We ran ωB97M-V/SMD//B3LYP-D4 with 12 explicit outer waters on the aqueous equilibrium [Bi(H2O)8]³⁺ + C6H5O7³⁻ ⇌ [Bi(C6H5O7)(H2O)4] + 4 H2O (ligand, in any protonation state: citrate) (remark: this method missed its lab check; the method's mean absolute error on like measurements is 1.8 log units) and found that its log K for binding at 25 °C is 17.3 and its ΔG° of reaction at 25 °C is -98.8 kJ/mol.

When the aqueous equilibrium [Cu(HO2)2(H2O)3] + HO2⁻ ⇌ [Cu(HO2)3(H2O)]⁻ + 2 H2O (ligand, in any protonation state: peroxide) is calculated with LC-ωPBE-D3(BJ)/SMD//B3LYP-D4 with no outer waters (remark: the same calculation in ωB97M-V/SMD missed its lab check; the method's mean absolute error on like measurements is 8.8 log units), the log K for binding at 25 °C is 10.7.

When the reaction [Co(H₂O)₆]²⁺ + C₇H₆N₂ ⇌ [Co(C₇H₆N₂)(H₂O)₅]²⁺ + H₂O in aqueous solution (ligand, in any protonation state: benzimidazole) is calculated with PBE0-D3(BJ)/SMD//B3LYP-D4 with no outer waters (remark: the same calculation in ωB97M-V/SMD missed its lab check; the method's mean absolute error on like measurements is 8.8 log units), the log K for binding at 25 °C is 2.3.

When the reaction [Pb(H₂O)₆]²⁺ + NH₂OH ⇌ [Pb(NH₂OH)(H₂O)₅]²⁺ + H₂O in aqueous solution (ligand, in any protonation state: hydroxylamine) is calculated with PBE0-D3(BJ)/SMD//B3LYP-D4 with no outer waters (remark: the same calculation in ωB97M-V/SMD missed its lab check; the method's mean absolute error on like measurements is 8.8 log units), the log K for binding at 25 °C is 1.4.

We ran ωB97M-V/SMD//B3LYP-D4 with 12 explicit outer waters on the aqueous equilibrium [Al(C2H3O2)2(H2O)4]⁺ + C2H3O2⁻ ⇌ [Al(C2H3O2)3(H2O)3] + H2O (ligand, in any protonation state: acetate) (remark: this method missed its lab check; the method's mean absolute error on like measurements is 1.8 log units) and found that its log K for binding at 25 °C is 0.1 and its ΔG° of reaction at 25 °C is -0.8 kJ/mol.

We ran LC-ωPBE-D3(BJ)/SMD//B3LYP-D4 with no outer waters on the aqueous-phase complexation of [SiF₅(H₂O)]⁻ with F⁻ yielding [SiF₆]²⁻ and H₂O (remark: the same calculation in ωB97M-V/SMD missed its lab check; the method's mean absolute error on like measurements is 8.8 log units) and found that its log K for binding at 25 °C is 14.9.

We ran ωB97M-V/SMD//B3LYP-D4 with 12 explicit outer waters on the aqueous equilibrium [Co(C2H3O2)(H2O)5]⁺ + C2H3O2⁻ ⇌ [Co(C2H3O2)2(H2O)4] + H2O (ligand, in any protonation state: acetate) (remark: this method missed its lab check; the method's mean absolute error on like measurements is 1.8 log units) and found that its log K for binding at 25 °C is 2.1 and its ΔG° of reaction at 25 °C is -11.8 kJ/mol.

When the aqueous-phase reaction of [Cu(H₂O)₄]⁺ with C₂F₃O₂⁻ giving [Cu(C₂F₃O₂)(H₂O)₃] + H₂O (ligand, in any protonation state: trifluoroacetate) is calculated with LC-ωPBE-D3(BJ)/SMD//B3LYP-D4 with no outer waters (remark: the same calculation in ωB97M-V/SMD missed its lab check; the method's mean absolute error on like measurements is 8.8 log units), the log K for binding at 25 °C is 1.0.

We ran r2SCAN-D4/SMD//B3LYP-D4 with 12 explicit outer waters on the aqueous-phase ligand exchange [Ga(C₆H₄O₂)(H₂O)₄]⁺ + C₆H₄O₂²⁻ → [Ga(C₆H₄O₂)₂(H₂O)]⁻ + 3 H₂O (ligand, in any protonation state: catecholate) (remark: the same calculation in ωB97M-V/SMD missed its lab check; the method's mean absolute error on like measurements is 1.9 log units) and found that its log K for binding at 25 °C is 15.0.

When the solution-phase equilibrium C₄H₂O₄²⁻ + [Zn(H₂O)₆]²⁺ ⇌ [Zn(C₄H₂O₄)(H₂O)₅]⁰ + H₂O (solvent: water) (ligand, in any protonation state: maleate) is calculated with r2SCAN-D4/SMD//B3LYP-D4 with no outer waters (remark: the same calculation in ωB97M-V/SMD missed its lab check; the method's mean absolute error on like measurements is 8.8 log units), the log K for binding at 25 °C is 11.7.

When the aqueous-phase complexation of [HfCl₅(H₂O)]⁻ with Cl⁻ yielding [HfCl₆]²⁻ and H₂O is calculated with ωB97M-V/C-PCM//B3LYP-D4 with no outer waters (remark: the same calculation in ωB97M-V/SMD missed its lab check), the log K for binding at 25 °C is 3.4.

When the reaction [Ag(H₂O)₅]⁺ + CN⁻ ⇌ [Ag(CN)(H₂O)₂] + 3 H₂O in aqueous solution (ligand, in any protonation state: cyanide) is calculated with LC-ωPBE-D3(BJ)/SMD//B3LYP-D4 with no outer waters (remark: the same calculation in ωB97M-V/SMD missed its lab check; the method's mean absolute error on like measurements is 8.8 log units; a structure keeps a stray imaginary mode), the log K for binding at 25 °C is 20.7.

We ran PBE0-D3(BJ)/SMD//B3LYP-D4 with no outer waters on the ligand substitution [Ni(H₂O)₆]²⁺ + HS⁻ ⇄ [Ni(HS)(H₂O)₅]⁺ + H₂O in aqueous medium (ligand, in any protonation state: sulfide) (remark: the same calculation in ωB97M-V/SMD missed its lab check; the method's mean absolute error on like measurements is 8.8 log units) and found that its log K for binding at 25 °C is 11.9.

We ran r2SCAN-D4/SMD//B3LYP-D4 with 12 explicit outer waters on the aqueous complexation reaction [In(H₂O)₆]3+ + NH₂OH = [In(NH₂OH)(H₂O)₅]3+ + H₂O (ligand, in any protonation state: hydroxylamine) (remark: the same calculation in ωB97M-V/SMD missed its lab check; the method's mean absolute error on like measurements is 1.9 log units) and found that its log K for binding at 25 °C is 3.9.

We ran PBE0-D3(BJ)/SMD//B3LYP-D4 with 12 explicit outer waters on the aqueous complexation reaction [In(C₃H₄N₂)(H₂O)₅]3+ + C₃H₄N₂ = [In(C₃H₄N₂)₂(H₂O)₄]3+ + H₂O (ligand, in any protonation state: imidazole) (remark: the same calculation in ωB97M-V/SMD missed its lab check; the method's mean absolute error on like measurements is 2.2 log units) and found that its log K for binding at 25 °C is 4.2.

When the aqueous equilibrium [GeCl4] + Cl⁻ + H2O ⇌ [GeCl5(H2O)]⁻ is calculated with r2SCAN-D4/SMD//B3LYP-D4 with no outer waters (remark: the same calculation in ωB97M-V/SMD missed its lab check; the method's mean absolute error on like measurements is 8.8 log units), the log K for binding at 25 °C is 2.1.

We ran LC-ωPBE-D3(BJ)/SMD//B3LYP-D4 with no outer waters on the binding of Cl⁻ to [IrCl₃(H₂O)₃] in water to give [IrCl₄(H₂O)₂]⁻ and H₂O (remark: the same calculation in ωB97M-V/SMD missed its lab check; the method's mean absolute error on like measurements is 8.8 log units) and found that its log K for binding at 25 °C is 8.2.

We ran PBE0-D3(BJ)/SMD//B3LYP-D4 with 12 explicit outer waters on the conversion of aqueous [Pb(H₂O)₆]²⁺ to [Pb(C₅H₇O₂)(H₂O)₃]⁺ with uptake of one C₅H₇O₂⁻ and loss of 3 H₂O (ligand, in any protonation state: acetylacetonate) (remark: the same calculation in ωB97M-V/SMD missed its lab check; the method's mean absolute error on like measurements is 2.2 log units) and found that its log K for binding at 25 °C is 8.4.

When the aqueous equilibrium [SnCl3(H2O)3]⁺ + Cl⁻ ⇌ [SnCl4(H2O)2] + H2O is calculated with DLPNO-CCSD(T)/CBS//B3LYP-D4 plus ωB97M-V/SMD solvation with no outer waters (remark: the same calculation in ωB97M-V/SMD missed its lab check; the method's mean absolute error on like measurements is 9.5 log units), the log K for binding at 25 °C is 14.5.

When the reaction [Ga(H₂O)₆]³⁺ + CHO₂⁻ ⇌ [Ga(CHO₂)(H₂O)₅]²⁺ + H₂O in aqueous solution (ligand, in any protonation state: formate) is calculated with ωB97M-V/C-PCM//B3LYP-D4 with no outer waters (remark: the same calculation in ωB97M-V/SMD missed its lab check), the log K for binding at 25 °C is 20.6.

When the binding of F⁻ to [Cd(H₂O)₇]²⁺ in water to give [CdF(H₂O)₅]⁺ and 2 H₂O is calculated with r2SCAN-D4/SMD//B3LYP-D4 with 12 explicit outer waters (remark: the same calculation in ωB97M-V/SMD missed its lab check; the method's mean absolute error on like measurements is 1.9 log units), the log K for binding at 25 °C is 2.3.

When the displacement of one H₂O from aqueous [In(H₂O)₆]³⁺ by I⁻ to form [InI(H₂O)₅]²⁺ is calculated with ωB97M-V/C-PCM//B3LYP-D4 with no outer waters (remark: the same calculation in ωB97M-V/SMD missed its lab check), the log K for binding at 25 °C is 11.9.

We ran r2SCAN-D4/SMD//B3LYP-D4 with no outer waters on the solution-phase equilibrium H₂P₂O₇²⁻ + [Ni(H₂O)₆]²⁺ ⇌ [Ni(H₂P₂O₇)(H₂O)₅]⁰ + H₂O (solvent: water) (ligand, in any protonation state: pyrophosphate) (remark: the same calculation in ωB97M-V/SMD missed its lab check; the method's mean absolute error on like measurements is 8.8 log units) and found that its log K for binding at 25 °C is 12.7.

When the binding of F⁻ to [YF₃(H₂O)₄] in water to give [YF₄(H₂O)₃]⁻ and H₂O is calculated with PBE0-D3(BJ)/SMD//B3LYP-D4 with 12 explicit outer waters (remark: the same calculation in ωB97M-V/SMD missed its lab check; the method's mean absolute error on like measurements is 2.2 log units), the log K for binding at 25 °C is 1.4.

We ran LC-ωPBE-D3(BJ)/SMD//B3LYP-D4 with no outer waters on the reaction [Fe(H₂O)₆]³⁺ + C₂F₃O₂⁻ ⇌ [Fe(C₂F₃O₂)(H₂O)₅]²⁺ + H₂O in aqueous solution (ligand, in any protonation state: trifluoroacetate) (remark: the same calculation in ωB97M-V/SMD missed its lab check; the method's mean absolute error on like measurements is 8.8 log units) and found that its log K for binding at 25 °C is 7.2.

We ran r2SCAN-D4/SMD//B3LYP-D4 with 12 explicit outer waters on aqueous ligand substitution ([Fe(CN)₂(H₂O)₄] + CN⁻ = [Fe(CN)₃(H₂O)₃]⁻ + H₂O) (ligand, in any protonation state: cyanide) (remark: the same calculation in ωB97M-V/SMD missed its lab check; the method's mean absolute error on like measurements is 1.9 log units; a species may have a lower form) and found that its log K for binding at 25 °C is 5.2.

We ran r2SCAN-D4/SMD//B3LYP-D4 with 12 explicit outer waters on ligand substitution in water (C₃H₂O₄²⁻ + [Ga(H₂O)₆]³⁺ ⇌ [Ga(C₃H₂O₄)(H₂O)₄]⁺ + 2 H₂O) (ligand, in any protonation state: malonate) (remark: the same calculation in ωB97M-V/SMD missed its lab check; the method's mean absolute error on like measurements is 1.9 log units) and found that its log K for binding at 25 °C is 11.6.

We ran ωB97M-V/SMD//B3LYP-D4 with 12 explicit outer waters on the aqueous equilibrium [Co(NH2OH)(H2O)5]²⁺ + NH2OH ⇌ [Co(NH2OH)2(H2O)4]²⁺ + H2O (ligand, in any protonation state: hydroxylamine) (remark: this method missed its lab check; the method's mean absolute error on like measurements is 1.8 log units) and found that its log K for binding at 25 °C is 3.1 and its ΔG° of reaction at 25 °C is -18.0 kJ/mol.

When the conversion of [ZrF₄(H₂O)₄] to [ZrF₅(H₂O)]⁻ in water by uptake of one F⁻ ion and loss of 3 H₂O is calculated with ωB97M-V/SMD//B3LYP-D4 with 12 explicit outer waters (remark: this method missed its lab check; the method's mean absolute error on like measurements is 1.8 log units), the log K for binding at 25 °C is 3.0 and the ΔG° of reaction at 25 °C is -17.2 kJ/mol.

When F⁻ binding to [VOF(H₂O)₄]⁺ in water (giving [VOF₂(H₂O)₃] + H₂O) is calculated with ωB97M-V/SMD//B3LYP-D4 with 12 explicit outer waters (remark: this method missed its lab check; the method's mean absolute error on like measurements is 1.8 log units), the log K for binding at 25 °C is 2.7 and the ΔG° of reaction at 25 °C is -15.4 kJ/mol.

When the aqueous equilibrium [Zn(H2O)6]²⁺ + C2H4O7P2⁴⁻ ⇌ [Zn(C2H4O7P2)(H2O)4]²⁻ + 2 H2O (ligand, in any protonation state: 1-hydroxyethane-1,1-diphosphonate) is calculated with PBE0-D3(BJ)/SMD//B3LYP-D4 with 12 explicit outer waters (remark: the same calculation in ωB97M-V/SMD missed its lab check; the method's mean absolute error on like measurements is 2.2 log units), the log K for binding at 25 °C is 16.9.

We ran ωB97M-V/SMD//B3LYP-D4 with no outer waters on the aqueous equilibrium [Ni(H2O)6]²⁺ + Cl⁻ ⇌ [NiCl(H2O)5]⁺ + H2O (remark: this method missed its lab check; the method's mean absolute error on like measurements is 8.1 log units) and found that its log K for binding at 25 °C is 8.8 and its ΔG° of reaction at 25 °C is -50.5 kJ/mol.